formula; theory; remark; refractive index n at λ = 1550 nm
amorphous germanium-antimony-tellurium (8 at.% Ge, 22 at.% Sb and 70 at.% Te); r2SCAN with HSE06's shift; a learned potential made the glass; 4.935